First-principles data

| formula | space group | method | remark | E_mix (ref. InSb and InN, both F-43m) [meV per atom] |
|---|---|---|---|---|
| In4Sb3N | #215 | GGA-PBE | doubtful: it includes the strain energy of another functional's geometry | 193.4 |
| In4SbN3 | #215 | LDA | - | 326.0 |